Computed values

formula & symmetry & case & theory & remark & ΔEf [eV] \\
\hline
MgPt6Pd & Fm-3m & neutral vacancy on the palladium sublattice, 32-atom cell, from the pure elements & r2SCAN & doubtful & 1.44 \\
Pd2AuSi4 & R-3m & neutral silicon-on-gold antisite defect, 28-atom cell, from the pure elements & AM05 & doubtful: it includes the strain energy of another functional's geometry & 0.66 \\
YRh5SnP2 & P4/mmm & neutral nitrogen interstitial, 36-atom cell, from the pure elements & LDA & doubtful: it includes the strain energy of another functional's geometry & -0.41 \\
ordered GaP0.625Sb0.375 & R3 & neutral vacancy on the phosphorus sublattice (site 2 of 3), 32-atom cell, from the pure elements & LDA & doubtful: it includes the strain energy of another functional's geometry & 1.43 \\
ZnGa2S2Te2 & P1 & neutral vacancy on the sulfur sublattice (site 2 of 2), 35-atom cell, from the pure elements & PET-OMAD-S+D3(BJ) (machine-learned potential) & - & 2.82 \\
CuSn2SeS3 & R-3m & neutral carbon interstitial, 28-atom cell, from the pure elements & PET-OMat-S (machine-learned potential) & - & 2.89 \\
Mg3Y2Cu & R-3m & neutral vacancy on the yttrium sublattice, 24-atom cell, from the pure elements & r2SCAN+D3(BJ)+SOC & - & 2.09 \\
VW2Si6 & C222 & neutral carbon interstitial, 36-atom cell, from the pure elements & HSE06 & doubtful: it includes the strain energy of another functional's geometry & 4.43 \\